compound  symmetry  system  method  remark  surface energy [J/m2]
monoclinic Zr5Ru  C2/m  (100) slab, film thickness 20.5 Å  PBEsol  -  1.69
cubic NiSeS  P2_13  (001) slab, film thickness 11.3 Å  HISS  doubtful: it includes the strain energy of another functional's geometry  -0.60
orthorhombic Fe2Co  Fmmm  (001) slab, film thickness 11.9 Å  EAM (force field)  -  1.53
cubic Cs2PoI6  Fm-3m  (111) slab, film thickness 13.5 Å  r2SCAN  -  0.06
Al2PSb  R3m  (11-20) surface, 8.2 Å film  LDA  doubtful: it includes the strain energy of another functional's geometry  0.70
monoclinic Sc2V2O7  C2/m  (010) slab, film thickness 8.9 Å  r2SCAN  -  1.41
monoclinic Ta3Nb2W5  P2/m  (110) slab, film thickness 7.1 Å  PBEsol  -  3.51
InBiTe2  R-3m  (11-20) surface, 9.0 Å film  LDA  doubtful: it includes the strain energy of another functional's geometry  0.41
trigonal ScGaAl2O6  P-3m1  (10-10) slab, film thickness 5.4 Å  r2SCAN  -  1.18
CaNbO3  R3c  (11-20) surface, 5.6 Å film  r²SCAN+D3(BJ)-ATM  -  1.44
tetragonal MgNbZn2  P4/mmm  (110) slab, film thickness 6.2 Å  PBEsol  -  1.49
La2PdNiSb2  P-6m2  (11-20) surface, 4.5 Å film  r2SCAN  -  0.98
rhombohedral AuCu2Sn3  R-3  (11-20) slab, film thickness 10.9 Å  r2SCAN  -  0.78
Rh4InSn6  I-42m  (001) surface, 14.5 Å film  HSE06  doubtful: it includes the strain energy of another functional's geometry  1.05
tetragonal SrPd2GaSi  P4/nmm  (100) slab, film thickness 8.6 Å  HSE06  doubtful: it includes the strain energy of another functional's geometry  0.94
cubic MoMnIrSi  F-43m  (110) slab, film thickness 8.4 Å  r2SCAN  doubtful  2.30
monoclinic In2ZrCl6  C2/m  (001) slab, film thickness 11.5 Å  r2SCAN  doubtful: it includes the strain energy of another functional's geometry  0.04
orthorhombic BeSiN2  Pna21  (010) surface, 8.6 Å film  rSCAN  doubtful: it includes the strain energy of another functional's geometry  2.62
rhombohedral CdHgZn3Te5  R3m  (11-20) slab, film thickness 8.8 Å  r2SCAN  -  0.23
cubic K2Pt  Fm-3m  (110) slab, film thickness 10.6 Å  r2SCAN  -  0.28
rhombohedral Mg2Pb2SnS5  R3m  (11-20) slab, film thickness 5.9 Å  PET-OMat-S (machine-learned potential)  -  0.49
tetragonal Nb5WMn4  P4/mmm  (110) slab, film thickness 8.7 Å  optB88-vdW  doubtful: it includes the strain energy of another functional's geometry  2.88
tetragonal Ti2WRh  P4/mmm  (110) slab, film thickness 6.6 Å  LDA  doubtful: it includes the strain energy of another functional's geometry  2.98
monoclinic CuMnBiSe3  P2_1/m  (001) slab, film thickness 16.5 Å  r2SCAN  not the ground state  0.46